DFT results

Task: estimate the harmonic transition-state theory on optB88-vdW//rev-vdW-DF2 result for surface decomposition of SiF3I* to SiF2I* + F* on the Si termination of tetragonal-phase MoSi2(112) (remark: the same calculation in rev-vdW-DF2 missed its lab check on barriers; only an estimate, as no saddle converged).
Answer: log10 of the forward rate constant in s⁻¹ at 200 °C 4.4, log10 of the forward rate constant in s⁻¹ at 300 °C 5.7, log10 of the forward rate constant in s⁻¹ at 400 °C 6.7, log10 of the reverse rate constant in s⁻¹ at 300 °C, per site at unit coverages -3.8 and log10 of the reactive sticking probability at 300 °C -6.8